Computed values

## WC in P-6m2, vacancy-mediated gallium diffusion, occupying the W lattice site, associated with a missing W atom
PBEsol on r²SCAN geometries results
remark: not checked against measurements
solute–vacancy binding enthalpy at 0 K (positive when the pair is bound): 0.66 eV

## RhAl in Pm-3m, vacancy-mediated platinum diffusion, occupying the Al lattice site, associated with a missing Al atom
r²SCAN results
remark: not checked against measurements
solute–vacancy binding enthalpy at 0 K (positive when the pair is bound): -0.14 eV

## Ni2Al3 in P-3m1, vacancy-mediated tin diffusion, initial configuration Sn on Ni site plus V(Ni), ground-state pair has Sn shifted to the Al site
r²SCAN results
remark: not checked against measurements; the host rearranges differently round the pair and the lone vacancy
solute–vacancy binding enthalpy at 0 K (positive when the pair is bound): 1.22 eV

## HfN in Fm-3m, vacancy-mediated zirconium diffusion, occupying the Hf lattice site, associated with a missing Hf atom
PBEsol on r²SCAN geometries results
remark: not checked against measurements
solute–vacancy binding enthalpy at 0 K (positive when the pair is bound): -0.01 eV

## MoN in Pnma, vacancy-mediated indium diffusion, replacing molybdenum, paired with a molybdenum vacancy, with b < c < a
RPBE on r²SCAN geometries results
remark: not checked against measurements; the perfect host can distort, which makes this less sure; a structure wasn't relaxed in its final electronic state
solute–vacancy binding enthalpy at 0 K (positive when the pair is bound): 0.91 eV

## Ta2C in P-3m1, Y migration by the vacancy mechanism, on Ta's site, paired with a vacancy of Ta
PBEsol on r²SCAN geometries results
remark: not checked against measurements
solute–vacancy binding enthalpy at 0 K (positive when the pair is bound): 1.22 eV

## ScAl in Pm-3m, vacancy-mediated gold diffusion, occupying the Sc lattice site, associated with a missing Sc atom
RPBE on r²SCAN geometries results
remark: not checked against measurements
solute–vacancy binding enthalpy at 0 K (positive when the pair is bound): 0.13 eV

## OsAl in Pm-3m, vacancy-mediated scandium diffusion, occupying the Al lattice site, associated with a missing Al atom
r²SCAN results
remark: not checked against measurements; in the lowest pair an atom of Os has filled the Al vacancy and left its own site empty
solute–vacancy binding enthalpy at 0 K (positive when the pair is bound): 0.22 eV